Computed values

Formula & Case & Functional & Remark & Result \\
\hline
CH3O(ads) → HCHO(ads) + H(ads) on the Mo(111) surface & - & r2SCAN+rVV10//rev-vdW-DF2 & not checked against measurements & ΔE_rxn (species adsorbed separately) -0.19 eV \\
Si(100)-(2×1), with one F on each dimer atom & etch step (*Ge)2(*GeF)SiF → the surface without it + SiF2(g) (SiF2 leaving, with its neighbour's F; Ge in place of three of the site's Si neighbours), 1.18 nm² cell & HSE06-D3(BJ)//r2SCAN+rVV10 & r2SCAN+rVV10 missed its lab check on desorption; for the first to leave a perfect terrace & energy change of reaction through to fully separated products 3.17 eV \\
a-SiO2 slab with 4.1 surface OH per nm² & reaction MeSH → SMe* + H* (by S-H scission, opening one of the surface's Si-O bonds; MeSH = methanethiol), slab cell with a surface area of 1.45 nm² & HSE06-D3(BJ)//r2SCAN+rVV10 & not checked against measurements; one patch of a glass that a learned potential made; the slab has a lower form & reaction energy with the products still adsorbed, referenced to the separated reactants 0.05 eV \\
a-HfO2 slab with 6.7 surface OH per nm² & reaction O-H* + HfCl4 → O-HfCl3* + HCl at a full inhibitor layer of aniline (bound by aniline + OH* → C6H6N* + H2O; 4.2 per nm²), less one molecule per cell,, slab cell with a surface area of 1.19 nm² & ωB97M-V//r2SCAN+rVV10 & not checked against measurements; one patch of a glass that a learned potential made & reaction energy including product desorption, relative to the separated reactants -0.98 eV \\
splitting of adsorbed C2 into 2 adsorbed carbon atoms on the (110) face of CoAl terminated by aluminum and cobalt & - & optB88-vdW//rev-vdW-DF2 & not checked against measurements; the program warned about an electronic state & ΔE_rxn (species adsorbed separately) -0.02 eV \\
O* + NH* → N* + OH* on Ni(111) & - & optB88-vdW//rev-vdW-DF2 & not checked against measurements & ΔE_rxn (species adsorbed separately) 0.51 eV \\
clean W(110) & reaction SiH(NMe2)3 → Si(NMe2)3* + H* (SiH(NMe2)3 = tris(dimethylamino)silane) at a full inhibitor layer of (dimethylamino)trimethylsilane (bound by SiMe3(NMe2) → SiC5H14N* + ½ H2; 2.0 per nm²), less one molecule per cell,, slab cell with a surface area of 1.48 nm² & rev-vdW-DF2//r2SCAN+rVV10 & not checked against measurements & reaction energy with the products still adsorbed, referenced to the separated reactants -2.76 eV \\
dissociation of adsorbed SiF2CH3 into adsorbed CH3 and adsorbed SiF2 on the Ru/Si-terminated (110) surface of CsCl-type RuSi & - & optB88-vdW//rev-vdW-DF2 & not checked against measurements & ΔE_rxn (species adsorbed separately) 0.62 eV \\
SiBrCl(ads) → SiCl(ads) + Br(ads) on HfSi(210) (Si termination, b < c < a setting) & - & optB88-vdW//rev-vdW-DF2 & not checked against measurements & ΔE_rxn (species adsorbed separately) -0.29 eV \\
the reaction Al(C2H5)(EtCp)* → Al(C2H5)* + (EtCp)* on Al/Ni-terminated NiAl(110) & - & rev-vdW-DF2 & this method puts whole depositions too far uphill & ΔE_rxn (species adsorbed separately) -0.04 eV \\
CH3C(NH)NH2(ads) → CH3C(N)NH2(ads) + H(ads) on the Co(0001) surface & - & r2SCAN+rVV10//rev-vdW-DF2 & not checked against measurements & ΔE_rxn (species adsorbed separately) -0.70 eV \\
reaction Al(N(CH3)2)2(acac)* → Al(N(CH3)2)2* + acac* on Al-terminated RuAl(100) & acac: acetylacetonate & rev-vdW-DF2 & this method puts whole depositions too far uphill & ΔE_rxn (species adsorbed separately) 0.91 eV \\
the reaction NH3* → NH2* + H* on N-terminated ε-TaN(10-11) & - & r2SCAN+rVV10//rev-vdW-DF2 & not checked against measurements & ΔE_rxn (species adsorbed separately) -1.30 eV \\
the reaction Al(CH3)3F* + RhF5* → Al(CH3)2F* + Rh(CH3)F5* on Rh(111) & - & rev-vdW-DF2 & this method puts whole depositions too far uphill; a bond is so stretched that an adsorbate may be little more than its pieces; a pose with a barely broken bond is lower & ΔE_rxn (species adsorbed separately) -0.89 eV \\
the reaction TaH(CH3)3Cl* + H* → Ta(CH3)3Cl* + H2* on Al-terminated Al3Ta(110) & - & optB88-vdW//rev-vdW-DF2 & this method puts whole depositions too far uphill & ΔE_rxn (species adsorbed separately) 0.04 eV \\
fluorinated α-phase Al2O3(0001) with 15.3 F per square nanometre & ligand transfer F* + HCOOH → HCOO* + HF, which hands HCOO to a top Al atom (originally bonded to 3 O and 3 F), A = 1.37 nm² per surface cell & rev-vdW-DF2//r2SCAN+rVV10 & not checked against measurements; the ligand ends on another atom & reaction energy at infinite separation of both reactants and products 0.68 eV \\
the reaction SiCl4* → SiCl3* + Cl* on Si-terminated CoSi2(111) & - & optB88-vdW//rev-vdW-DF2 & not checked against measurements & ΔE_rxn (species adsorbed separately) -0.73 eV \\
CH3CHCH(ads) → CH3CCH(ads) + H(ads) on the Cu(111) surface & - & RPBE//rev-vdW-DF2 & not checked against measurements & ΔE_rxn (species adsorbed separately) 0.27 eV \\
amorphous WO3 with 4.1 OH per nm² (a model of tungsten's native oxide) & reaction MoCl5 → MoCl4* + Cl* at a full inhibitor layer of butylphosphonic acid (bound by BuPO3H2 + OH* → PC4H10O3* + H2O; 1.4 per nm²), less one molecule per cell,, 1.46 nm² cell & HSE06-D3(BJ)//r2SCAN+rVV10 & not checked against measurements; one patch of a glass that a learned potential made & reaction energy with the products still adsorbed, referenced to the separated reactants -1.03 eV \\
SrTiO3 glass & reaction Sr-O + H2O → Sr-OH + H-O of one molecule with one Sr-O bond, at one 2.41 Å bond picked for a low product, with the attacked Sr bonded to 7 O, and the leaving O to 1 Ti and 3 Sr at angles of 98°, 112° and 116° to the bond & r2SCAN on r2SCAN+rVV10 geometries & the same calculation in r2SCAN+rVV10 missed its lab check on reaction energies; a learned potential made the glass; other bonds change too; the search is unsure in glasses with a metal; the attacked bond doesn't fully break & E(product) − E(empty glass) − E(free molecule) -0.95 eV \\
SiHOC(CH3)(CHC(CH3)(O))(a) → SiOC(CH3)(CHC(CH3)(O))(a) + H(a) on iridium(111) & - & rev-vdW-DF2 & not checked against measurements & ΔE_rxn (species adsorbed separately) 0.01 eV \\
the reaction Ru(EtCp)* → Ru(cyclo[C(CH2CH3)CCHCHCH])* + H* on Ru(10-15) & - & rev-vdW-DF2 & this method puts whole depositions too far uphill & ΔE_rxn (species adsorbed separately) 0.14 eV \\
β-Si3N4(0001) with NH2 and NH coverages of 6.0 and 6.0 nm⁻² & etch step (*N)2SnF2 + HCl(g) → (*N)SnClF2 + *NH (HCl breaking the Sn-N back bond; once the site has reacted with 1 HF; Sn in place of the reacting Si atom; the site also has a dative bond to *NH2), 1.50 nm² slab model & r2SCAN+rVV10 & not checked against measurements & reaction energy ΔEr (product relative to isolated reactants) -0.29 eV \\
SiH3N(CH3)2_ads → SiH2N(CH3)2_ads + H_ads on silicon-terminated TaSi2(10-12) & - & rev-vdW-DF2 & not checked against measurements & ΔE_rxn (species adsorbed separately) -0.44 eV \\